DFT results

* Mo(110), with half a layer of O in threefold hollows (2×1), surface Mo atom (bonded to O and 10 Mo, and to 2 O of the adsorbate; 1.1 Å below the adsorbate-free surface's top heavy atom; one of 3 alike) beside intact adsorbed RuO4, coverage 0.89 per nm²: r2SCAN ΔSCF on r2SCAN+rVV10 geometries (remark: its lab check passed, but had no case like this; partly dissociated, with a bond stretched by over 18%; at best metastable, as a reacted form is lower; a bond of the surface opens) BE(Mo 3d5/2) relative to the Fermi edge with single-line experimental calibration 228.43 eV, Mo 3d5/2 binding energy shift relative to the substrate peak 0.54 eV, Mo 3d5/2 core-level shift excluding final-state screening, relative to the same line of the substrate 0.69 eV, final-state (screening) contribution to the Mo 3d5/2 binding energy shift from the substrate line -0.15 eV